Calculated properties

Ni7Au (P4/mmm); EAM (force field) (remark: without LO-TO splitting); ω_max(Γ) 288 cm-1